Simulation summary

Formula & Symmetry & Functional & Fermi-level density of states g(E$_{F}$) in the presence of SOC [per eV per atom] \\
\hline
Sr$_{2}$La$_{4}$Sn$_{3}$O$_{2}$ & #139 & r²SCAN & 0.22 \\
Rb(NH$_{3}$)$_{2}$Te & #15 & r²SCAN+rVV10 & 0.011 \\